1. Al1 In1 Te3 (C2/m, monoclinic): vdW-DF3-opt2 formation energy per atom -0.28 eV/atom